Within PBEsol, a (101)-oriented surface of dinickel boride in I4/mcm (6.4 Å film) is found to have a surface energy per unit area of 2.7 J/m².
Within r2SCAN, a (110)-oriented surface of osmium ruthenium boride OsRuB$_{4}$ in Pmm2 (9.7 Å film) is found to have an E$_{vac}$ − E$_{F}$ of 5.4 eV.